DFT results

| Compound | System | Method | Remark | Soft TO mode frequency for E ∥ a [cm⁻¹] | Soft-mode frequency ω_s in the b direction [cm⁻¹] | ω_soft (E ∥ c) [cm⁻¹] | Soft-mode fraction of the ionic dielectric constant along a | Soft-mode fraction of the ionic dielectric constant along b | c-axis soft-mode contribution normalized to the c-axis ionic dielectric constant |
|---|---|---|---|---|---|---|---|---|---|
| a (100) superlattice of rutile TiO2 and SnO2 | 1 and 1 cation planes in turn, stress-free, space group Cmm2, the ideal rutile cell's axes | PBEsol | the same calculation in r2SCAN+rVV10 missed its lab check; undoped rutile TiO2 comes out much too soft | 231 | 231 | 140 | 0.33 | 0.33 | 0.43 |
| perovskite KTaO3 | (001) film at +3% biaxial strain, space group Amm2, pseudocubic axes a ≤ b | LDA | the same calculation in r2SCAN+rVV10 missed its lab check; the cell is polar, so this may be a frozen ferroelectric's response; r2SCAN+rVV10 missed a lab check of how strain shifts anatase's soft mode; the soft mode is very sensitive to the pseudopotentials | 204 | 204 | 232 | 0.42 | 0.42 | 0.87 |
| Ba-substituted perovskite SrTiO₃ (3 Ba on Sr sites per 4 formula units) | lowest arrangement found, (001) film clamped to the lattice of SrMoO3, space group Pm, pseudocubic axes a ≤ b | r2SCAN+rVV10 | this method missed its lab check; for one orientation of the dopants; the cell is polar, so this may be a frozen ferroelectric's response; r2SCAN+rVV10 missed a lab check of how strain shifts anatase's soft mode; omits the quantum motion that keeps real SrTiO3 non-polar | 132 | 132 | 168 | 0.12 | 0.12 | 0.29 |
| rutile-phase TiO₂ with 1 substitutional Ge on the Ti sublattice per 8-formula-unit supercell | coherent (101) epilayer on SnO₂ substrate, SG P1, ideal rutile crystal axes | LDA | the same calculation in r2SCAN+rVV10 missed its lab check; the cell is polar, so this may be a frozen ferroelectric's response; r2SCAN+rVV10 missed a lab check of how strain shifts anatase's soft mode; undoped rutile TiO2 comes out much too soft | 74 | 80 | 130 | 0.13 | 0.11 | 0.23 |
| Sc/Sb co-substituted anatase TiO₂ with 1 Sc and 1 Sb on the Ti sublattice per 8 f.u. | lowest in energy of the configurations sampled, Cm structure relaxed to zero stress, undistorted anatase axes a ≤ b | PBEsol | the same calculation in r2SCAN+rVV10 missed its lab check; the cell is polar, so this may be a frozen ferroelectric's response | 21 | 51 | 316 | 0.93 | 0.35 | 0.20 |
| N/F co-substituted anatase TiO₂ with 1 N and 1 F on the O sublattice per 8 f.u. | lowest arrangement found, stress-free, space group Cmm2, the ideal anatase cell's axes a ≤ b | PBEsol | the same calculation in r2SCAN+rVV10 missed its lab check | 249 | 132 | 280 | 0.55 | 0.17 | 0.12 |
| (001)-stacked superlattice of MgO and BeO, both in the sodium chloride structure | 1/1 periodicity in cation planes, mechanically free, P21 space group, pseudocubic axes chosen so that a ≤ b | r2SCAN+rVV10 | this method missed its lab check; the rock-salt cell is probably only metastable | 236 | 329 | 414 | 0.13 | 0.14 | 0.53 |
| perovskite-structured SmAlO₃ | Pnma, cell relaxed at zero pressure, pseudocubic frame with a ≤ b ≤ c | r2SCAN+rVV10 | this method missed its lab check | 204 | 189 | 189 | 0.68 | 0.38 | 0.38 |
| perovskite-structured SrTiO₃ | I4cm phase in a (001) film epitaxially constrained to the CaRuO₃ lattice, pseudocubic setting with a ≤ b | LDA | the same calculation in r2SCAN+rVV10 missed its lab check; the cell is polar, so this may be a frozen ferroelectric's response; r2SCAN+rVV10 missed a lab check of how strain shifts anatase's soft mode; omits the quantum motion that keeps real SrTiO3 non-polar | 153 | 153 | 154 | 0.23 | 0.23 | 0.70 |
| anatase-phase TiO₂/ZrO₂ superlattice with (001) interfaces | 3 and 1 cation planes in turn, stress-free, space group C2, the ideal anatase cell's axes a ≤ b | r2SCAN+rVV10 | this method missed its lab check; the cell is polar, so this may be a frozen ferroelectric's response; its symmetry isn't settled | 238 | 238 | 344 | 0.22 | 0.22 | 0.40 |
| anatase polymorph of TiO₂ with 2 O-site vacancies and substitution of 2 Ti by Ba per 8 formula units | lowest-energy configuration found, relaxed to zero stress, space group P1̄, parent anatase axes with a ≤ b | LDA | the same calculation in r2SCAN+rVV10 missed its lab check; the anatase cell is probably only metastable | 197 | 93 | 40 | 0.14 | 0.26 | 0.10 |
| rutile TiO₂ | (111) film strained to 50% of the lattice mismatch with RhO₂, space group C2/m, ideal rutile axes with a ≤ b | r2SCAN+rVV10 | this method missed its lab check; its symmetry isn't settled; r2SCAN+rVV10 missed a lab check of how strain shifts anatase's soft mode; undoped rutile TiO2 comes out much too soft | 86 | 86 | 76 | 0.21 | 0.21 | 0.45 |
| rutile-type TiO₂ with 2 substitutional Sc on the Ti sublattice and 1 vacancy on the O sublattice per 8-formula-unit cell | lowest-energy config. found, fully strained (101) epi film on MoO₂, SG P1, ideal rutile a, b, c axes | PBEsol | the same calculation in r2SCAN+rVV10 missed its lab check; r2SCAN+rVV10 missed a lab check of how strain shifts anatase's soft mode; undoped rutile TiO2 comes out much too soft | 192 | 204 | 251 | 0.24 | 0.49 | 0.21 |
| rutile-type TiO₂–ZrO₂ superlattice with (110) interfaces | sublayers of 2 and 1 cation planes, stress-free P1̄ structure, axes as in undistorted rutile, ordered a ≤ b | LDA | the same calculation in r2SCAN+rVV10 missed its lab check; the rutile cell can't hold a distortion that may lower it; undoped rutile TiO2 comes out much too soft | 139 | 139 | 70 | 0.51 | 0.56 | 0.15 |
| rutile-phase TiO₂ with 1 substitutional Hf on the Ti sublattice per 8-formula-unit supercell | coherent (101) epilayer on MoO₂ substrate, SG P1, ideal rutile crystal axes | LDA | the same calculation in r2SCAN+rVV10 missed its lab check; for one orientation of the dopants; the cell is polar, so this may be a frozen ferroelectric's response; r2SCAN+rVV10 missed a lab check of how strain shifts anatase's soft mode; undoped rutile TiO2 comes out much too soft | 45 | 45 | 96 | 0.30 | 0.14 | 0.25 |
| Ba-substituted perovskite SrTiO₃ (1 Ba on Sr sites per 4 formula units) | coherent (110) film in the Pm phase at 0% in-plane strain, pseudocubic axes chosen so that a ≤ b | r2SCAN+rVV10 | this method missed its lab check; for one orientation of the dopants; the cell is polar, so this may be a frozen ferroelectric's response; r2SCAN+rVV10 missed a lab check of how strain shifts anatase's soft mode; omits the quantum motion that keeps real SrTiO3 non-polar | 92 | 92 | 92 | 0.13 | 0.13 | 0.71 |
| TiO₂ (anatase, 8 f.u.) with 2 of the Ti sites occupied by Ga and 1 of the O sites vacant | lowest-energy configuration found, relaxed to zero stress, space group C2/m, parent anatase axes with a ≤ b | r2SCAN+rVV10 | this method missed its lab check; the anatase cell is probably only metastable | 301 | 212 | 316 | 0.12 | 0.10 | 0.17 |
| Zr-substituted perovskite SrTiO₃ (1 Zr on Ti sites per 4 formula units) | (110) epilayer with +2% biaxial strain, sp. gr. P1, pseudocubic a ≤ b | LDA | the same calculation in r2SCAN+rVV10 missed its lab check; for one orientation of the dopants; the cell is polar, so this may be a frozen ferroelectric's response; r2SCAN+rVV10 missed a lab check of how strain shifts anatase's soft mode; omits the quantum motion that keeps real SrTiO3 non-polar | 51 | 95 | 261 | 0.30 | 0.12 | 0.33 |
| anatase TiO2 with 1 Zr for Ti in 8 formula units | (101) film at -2% biaxial strain, space group Cm, the ideal anatase cell's axes | PBEsol | the same calculation in r2SCAN+rVV10 missed its lab check; the cell is polar, so this may be a frozen ferroelectric's response; r2SCAN+rVV10 missed a lab check of how strain shifts anatase's soft mode | 106 | 136 | 300 | 0.11 | 0.14 | 0.29 |
| anatase TiO2 with 4 interstitial H and 1 Ti vacancy in 8 formula units | most stable configuration found, fully relaxed cell, P1 symmetry, ideal anatase axes with a ≤ b | r2SCAN+rVV10 | this method missed its lab check | 273 | 147 | 290 | 0.15 | 0.13 | 0.11 |
| TiO₂ (anatase, 8 f.u.) with 2 of the Ti sites occupied by Al and 1 of the O sites vacant | lowest arrangement found, (101) film at 0% biaxial strain, space group P-1, the ideal anatase cell's axes | LDA | the same calculation in r2SCAN+rVV10 missed its lab check; the anatase cell is partly reconstructed; for one orientation of the dopants; its symmetry isn't settled; r2SCAN+rVV10 missed a lab check of how strain shifts anatase's soft mode | 17 | 127 | 91 | 0.11 | 0.12 | 0.12 |
| Ruddlesden-Popper Sr2TiO4 | (001) film at -2% biaxial strain, space group I4/mmm, the ideal Ruddlesden-Popper cell's axes a ≤ b | LDA | the same calculation in r2SCAN+rVV10 missed its lab check; r2SCAN+rVV10 missed a lab check of how strain shifts anatase's soft mode | 175 | 175 | 221 | 0.40 | 0.40 | 0.35 |
| perovskite SrTiO3 | (111) film at +3% biaxial strain, space group Cc, pseudocubic axes a ≤ b ≤ c | r2SCAN+rVV10 | this method missed its lab check; the cell is polar, so this may be a frozen ferroelectric's response; r2SCAN+rVV10 missed a lab check of how strain shifts anatase's soft mode; omits the quantum motion that keeps real SrTiO3 non-polar | 49 | 57 | 57 | 0.12 | 0.27 | 0.26 |
| rutile TiO2 with 1 Mg for Ti and 1 W for Ti in 8 formula units | lowest arrangement found, stress-free, space group P1, the ideal rutile cell's axes a ≤ b | PBEsol | the same calculation in r2SCAN+rVV10 missed its lab check; the cell is polar, so this may be a frozen ferroelectric's response; undoped rutile TiO2 comes out much too soft | 92 | 92 | 112 | 0.14 | 0.17 | 0.42 |